| Compound | Symmetry | Case | Functional | Remark | Surface energy γ [J m-2] |
|---|---|---|---|---|---|
| VCoSi | Pnma | (010) surface, 7.1 Å film | PET-OMat-S (machine-learned potential) | - | 2.8 |
| (11-20) hexagonal cadmium sulphide surface | - | 10.3 Å film | r2SCAN+rVV10 | - | 0.5 |
| (11-20) ScInAlN3 surface | #156 | 4.7 Å film | revPBE | doubtful: it includes the strain energy of another functional's geometry | 2.1 |
| (11-20) Ti2PBr surface | #187 | 5.0 Å film | PBE | - | 0.8 |